tantalum heminitride (space group P-3m1, no. 164), freestanding 1.24-nm-thick (10-10)-oriented thin film, [1-210] transport at 300 K, 14-atomic-layer slab with two Ta-terminated surfaces, each cleaved 0.89 Å above the underlying Ta layer by PBEsol + non-self-consistent spin-orbit coupling on rescaled r²SCAN geometries (remark: not checked against measurements; functionals differ widely on its moments) → ballistic conductance per unit width at E − EF = -0.2 eV 9.26 G₀/nm, ballistic conductance per unit width at E − EF = -0.1 eV 9.15 G₀/nm, ballistic conductance per unit width at E − EF = +0.1 eV 8.85 G₀/nm, ballistic conductance per unit width at E − EF = +0.2 eV 8.81 G₀/nm
amorphous In-Ga-Zn oxide (In:Ga:Zn = 3:1:1), O atom (bonded to 2 In, 1 Ga and 1 Zn; 3.13 Å from the defect) at an O vacancy holding two H (charge 0; as two H on metals; the missing O was bonded to 1 In and 2 Ga; nearest metals Ga at 2.0 Å, Ga at 2.2 Å, In at 2.7 Å, In at 3.4 Å and In at 3.6 Å) by DFT (r2SCAN) (remark: such values missed their lab check; a learned potential made the glass) → ¹⁷O NMR quadrupolar coupling parameter C_Q 2.60 MHz, asymmetry parameter η of the electric field gradient tensor 0.58
elementary step MoO2Br2* → MoO2Br* + Br* on the Si-terminated (110) surface of Mo3Si at a preadsorbed Si coverage of 8.9 nm⁻², periodic surface cell of 1.35 square nanometres by r²SCAN+rVV10//rev-vdW-DF2 (remark: the same calculation in rev-vdW-DF2 missed its lab check on clean surfaces' barriers) → activation barrier relative to the adsorbed reactant 0.26 eV, transition-state energy relative to the gas-phase reactant -2.84 eV, ETS(covered) − ETS(clean), both relative to the gas phase 0.21 eV
rutile tin(IV) oxide, complex of substitutional N on the O site and substitutional N on the O site, charge +2, spin 1, about C1 symmetry, nucleus: Sn with 5 O at 2.00 to 2.06 Å and 1 N at 2.26 Å, 3.17 Å from the atom with the most spin by DD-PBE0 on HSE06 geometries (remark: the isotropic part lacks core polarization) → a_iso(¹¹⁹Sn) -282 MHz, ¹¹⁹Sn dipolar hyperfine coupling T (A∥ = a_iso + 2T) -18.4 MHz
elemental silicon, complex of interstitial Si and substitutional Ge, N↑ − N↓ equivalent to 0 μB at q = +2 and 1 μB at q = +1 by DD-r²SCAN (remark: one charge is never the lowest (negative U); the carrier changes its orbital on the way; such barriers missed their lab check, and real ones can be far lower) → classical activation energy for hole capture at charge +1, from the CC diagram 0.04 eV, Marcus hole-capture barrier, q = +1 0.09 eV
titanium monosilicide (space group Pnma, no. 62), substitutional Ge on the Si site by DFT (r2SCAN) → net Bader charge of germanium -1.30 e, atomic magnetic moment of germanium 0 Bohr magnetons, relaxation volume 2.3 Å3, d_min(Ge-Si) 2.45 angstrom, d_min(Ge-Ti) 2.56 angstrom
carbon (space group Fd-3m, no. 227), substitutional Si on the C site at the interstitial-type Frank partial dislocation, Burgers vector 1/3⟨111⟩, line along ⟨110⟩, fault plane (111), core structure: 5/7 ring, with every atom fourfold, one defect per 10.1 Å of line by DFT (r2SCAN) (remark: this method missed its lab check in Si) → binding energy to the dislocation in charge state 0 (positive = attractive) 3.38 eV
corundum (aluminium oxide), complex of substitutional Y on the Al site and substitutional Y on the Al site, charge +1, spin 1/2, about C1 symmetry, nucleus: O with 2 Al at 1.87 to 1.95 Å and 2 Y at 2.13 to 2.24 Å, 2.23 Å from the atom with the most spin by hybrid DFT (HSE06) → a_iso(¹⁷O) -59.6 MHz, axial component of the ¹⁷O hyperfine tensor, (A∥ − A_iso)/2 -48.5 MHz, ¹⁷O quadrupole coupling constant -4.69 MHz, ηQ 0.78, Voronoi spin population of the atom 0.288 electrons, s contribution to the site's PAW-sphere spin magnetisation 0.009 electrons
Ge(111), with one H on each top Ge atom, etch step (*Ge)3GeH + F(g) → (*Ge)3Ge• + HF(g) (F• taking H), 1.25 nm² cell by HSE06-D3(BJ)//r²SCAN+rVV10 (remark: its k-points omit Γ, so the gap may be too wide) → theoretical Eg of the thin slab before reaction, surface states included 1.82 eV, E_HOMO (slab, before reaction, vs. vacuum) -4.88 eV, position of the slab's lowest empty level prior to reaction, with the vacuum level set to zero -3.06 eV, theoretical electronic band gap of the thin slab model at the end of the step, including surface states, with any evolved gas removed 0.92 eV, E_HOMO of the reacted slab (E_vac = 0, any gas product removed) -4.88 eV, E_LUMO − E_vac of the slab (after the step, any gaseous product desorbed) -3.96 eV
gas-phase ligand-exchange reaction Ta(C2H5)F4 + Zn(C2H5)2 → Ta(C2H5)2F3 + Zn(C2H5)F by ωB97X-D3(BJ) → length of the reacting Ta–F bond in the first reactant 1.86 angstrom, MBO of the reacting Ta–F bond in reactant 1 1.05, Hirshfeld partial charge on the Ta atom of the first reactant 0.92 e, Zn–C bond length (reacting bond, second reactant) 1.96 angstrom, MBO of the reacting Zn–C bond in reactant 2 0.97, Hirshfeld charge of the zinc atom in the second reactant 0.48 e
hydroxylated bixbyite Y2O3(111), with 3.1 bridging OH per nm², etch step *Y + *OH + HF(g) + HF(g) → *Y-F + HF(g) + H2O(g) (HF turning OH into H2O, with a second HF as the proton's relay), in-plane supercell area: 1.94 nm2 by RPBE//r²SCAN+rVV10 (remark: not checked against measurements; a barrierless path may exist; a higher saddle may lie on the way; the product is barely a minimum; the saddle covers only a later part of the step; the saddle covers only part of the step; the saddle may be that of another motion) → Ea,rev (from the adsorbed products) 0.03 eV
the gas-phase dissociative ionization e⁻ + BMe3(thf) → BMe2(thf)⁺ + CH3 + 2 e⁻, thf: tetrahydrofuran by r²SCAN-D4//ωB97X-D3(BJ) (remark: not checked against measurements) → thermochemical threshold at 0 K 7.82 eV
hafnium zirconate (space group Pc, no. 7), complex of substitutional Y on the Zr site and substitutional F on the O site, polar orthorhombic polymorph, (001) planes occupied alternately by hafnium and zirconium, defect of net charge 0 at the oxygen position 2.04 to 2.16 Å from 2 Zr and 2.13 Å from 1 Hf by DFT (r2SCAN) → q_Bader(O) for one atom 4.8 Å from the defect center -1.34 e, q_Bader(O) for one atom 4.9 Å from the defect center -1.33 e
a regular Si atom (as a self-trapping site) near the interface of SiO2 on Si3N4, 5.4 Å into the amorphous Si3N4 from interface 1, at a site bonded to 4 N by hybrid DFT (HSE06) (remark: one site in one model; the glass itself may hold the carrier; the carrier is trapped on other atoms nearby; not converged with the cell's size; this method missed its lab check; includes rebonding) → optical (vertical) transition level ε_opt(-2→-1) with respect to the valence band maximum of amorphous Si3N4 2.67 eV, ionic relaxation energy in charge state -1 after a vertical transition from charge state -2 1.36 eV, ΔQ (-1/-2) 3.5 amu^½ Å
amorphous InGaZnO4 with a surface OH density of 6.9 nm⁻², band of the Si-O stretch of OH bonded to Si (mixed with the bend of OH bonded to two Zn; one mode per cell) at the reacting site after the step O-SiH2(NEt2)* + H2O → O-SiH2(OH)* + HNEt2 (earlier: SiH2(NEt2)2 binds at O-H and loses NEt2 as HNEt2), slab model with a cell area of 1.2 nm² by r²SCAN+rVV10 (remark: one small patch, and a learned potential made the glass; the product may have lower forms) → average bond length for the stretching mode 1.629 angstrom, bond-parallel Cartesian force constant k∥ between the two bonded atoms 26.7 eV/Å², contribution of the assigned motion to the band 36 %
Al_1 on Ir(100) by transition-state theory on RPBE with r²SCAN+rVV10's prefactor (remark: the same calculation in r2SCAN+rVV10 missed its lab check on barriers) → jump rate per path along the easiest diffusion direction at 25 °C 1.8e-05 s⁻¹, jump rate per path along the easiest diffusion direction at 100 °C 0.064 s⁻¹, jump rate per path along the easiest diffusion direction at 250 °C 720 s⁻¹, jump rate per path along the easiest diffusion direction at 400 °C 130000 s⁻¹
ruthenium monosilicide (space group Pm-3m, no. 221), tensile loading in the [210] direction, uniaxial stress state by DFT (r2SCAN) → lowest phonon frequency at 5% tensile strain (small-supercell wavevectors, translational modes excluded, negative if imaginary) 2.96 THz
α-AlF3 (01-12) surface with one additional AlF3 unit on it, reaction Al* + 3 F* + H2O(g) → AlF2(OH)(g) + HF(g) at the added Al atom (originally bonded to 5 F), in-plane supercell area: 1.92 nm2 by RPBE//r²SCAN+rVV10 (remark: r2SCAN+rVV10 missed its lab check on which materials etch) → overall reaction energy, normalized per atom removed 2.27 eV
perfect crystal of C11b MoSi2, T = 0 K, pulled ⊥ (101), fixed transverse lattice, no shear, minimal cell (no slip possible), σ > 0 in tension by DFT-PBEsol → axial stress at an applied strain of 0% 0.4 GPa, axial stress at an applied strain of 3% 12.4 GPa, axial stress at an applied strain of 6% 22.1 GPa, axial stress at an applied strain of 9% 29.7 GPa, axial stress at an applied strain of 12% 35.4 GPa, axial stress at an applied strain of 15% 39.2 GPa
an extra H atom in amorphous W4N, mean over cells, no tunneling by RPBE + harmonic transition-state theory on rescaled r²SCAN geometries and vibrations (remark: not checked against measurements; for H in metallic glasses such barriers are mostly above the measured ones; a learned potential made the glass; may be off by several orders of magnitude) → log10 diff. coeff. (m²/s) at 25 °C -22.0, log10 diff. coeff. (m²/s) at 100 °C -18.9, log10 diff. coeff. (m²/s) at 400 °C -13.4
V_O with 2 N substituting for 2 adjacent O, near the amorphous HfO2/amorphous InGa3Zn2O8 interface, a-HfO2 side of interface 1, d = 0.2 Å by HISS (remark: one site in one model; a metastable level in HSE06; a nearby site is lower; a lower state of another sort isn't counted; includes a wider rearrangement of the stack; the same calculation in HSE06 missed its lab check) → (+5/+4) charge transition level above the a-InGa3Zn2O8 VBM 1.78 eV
ferroelectric orthorhombic ZrO2 (space group Pca21) with 6.25% of the anion sites occupied by S, mechanically free Zr32O60S4 cell, single-domain switching by way of Pbcm, oxygen traversing the cation layers by HSE06 on r²SCAN+rVV10 geometries (remark: not checked against measurements) → polarization switching barrier 83.5 meV per formula unit
amorphous In-Ga-Zn oxide (In:Ga:Zn = 2:1:2), O atom (bonded to 1 In, 1 Ga and 2 Zn; 2.72 Å from the defect) at an O vacancy holding one H (charge -1; as H on metal; the missing O was bonded to 2 In and 1 Ga; nearest metals Ga at 1.6 Å, In at 1.6 Å, In at 2.8 Å, Ga at 3.2 Å and Zn at 3.5 Å) by DFT (r2SCAN) (remark: not checked against measurements; a learned potential made the glass; it may ionize in a larger cell; metals trap two of the electrons, and in HSE06 such forms are almost never as stable as charge +1; without the cell's charged background, about 0.2 eV higher per unit of positive charge; with the core hole its sign may differ) → initial-state O 1s core-level binding energy shift relative to the O average in the defect-free film 0.19 eV, initial-state ΔBE(O 1s) vs. the same atom without the defect -0.30 eV
a-Si4O5N2, reaction Si-N + HCl → Si-Cl + H-N of one molecule with one Si-N bond, breaking one 1.62 Å bond, chosen for its low saddle-point energy, between an attacked Si with 4 N ligands and a leaving N linking 2 Si at an angle of 142° by PBE0-D3(BJ) on r²SCAN+rVV10 geometries (remark: barely checked against measurements; a learned potential made the glass; probably about 0.2 eV too low, to judge by coupled cluster on molecules; the attacked bond doesn't fully break) → E(TS) − E(free molecule) − E(empty glass) -0.37 eV